Calculated properties

Task: estimate the PBEsol result for LuCoIr4 (space group Cmmm) (at 10 GPa).
Answer: volume 15.3 Å³/atom

Q: What does MACE-MPA-0 (machine-learned potential) give for WAgCoCu (space group No. 216) (remark: without LO-TO splitting)?
A: The top optical phonon is 187 cm-1.

Q: What does r2SCAN give for Mn₂SnSe₄ (space group No. 121) (at the lattice parameters of Mn₂GeSe₄) (remark: doubtful: it relaxed to a cell whose proportions differ from the given one's by over 8%)?
A: The net moment is 0.00 μB/atom.

Task: estimate the LDA result for Ge₅Si₃C₆ (space group No. 8) ((001) biaxial strain, ε = +1%).
Answer: theoretical band gap 0.00 eV

Task: estimate the PBEsol result for Ga4GeSb2Te (space group Fmm2) (Fmm2 order).
Answer: energy of formation -0.13 eV/atom

Task: estimate the r2SCAN result for ZnNiO₂ (space group No. 47).
Answer: energy of formation -1.34 eV/atom

Q: What does r2SCAN+rVV10 give for SnZn₄SSe₄ (space group No. 160)?
A: The volume is 19.5 Å³/atom.

Q: What does PBEsol give for Be2Zn2STe3 (space group Pmm2)?
A: The onset of strong absorption (10 per μm) is 2.800 eV, the reflectance at 589 nm is 28.35 %, the refractive index at 589 nm is 3.275, the extinction coefficient at 589 nm is 0.080, the refractive index at 193 nm is 1.648 and the extinction coefficient at 193 nm is 2.678.

Task: estimate the PBEsol result for Ti5Al2CN2 (space group R-3m).
Answer: volume 12.4 Å³/atom

Q: What does LDA give for Si5GeN8 (space group Cc) (remark: doubtful: it includes the strain energy of another functional's geometry)?
A: The energy of formation is -1.32 eV/atom.

Q: What does BEEF-vdW give for fluorite-type purple plague ((111) biaxial strain, ε = -2%)?
A: The theoretical band gap is 0.00 eV.
In experiments on unstrained AuAl2 (Fm-3m), the band gap is 0 eV (a metal, no gap).

Task: estimate the r2SCAN result for MnRhPdGa (space group F-43m) (remark: doubtful: the cell is unstable against strain in DFT).
Answer: shear modulus (Hill average) 36.07 GPa, Young's modulus (Hill average) 101.3 GPa, elastic constant C11 183.5 GPa, elastic constant C12 173.6 GPa, elastic constant C44 97.83 GPa and Poisson's ratio (Hill average) 0.405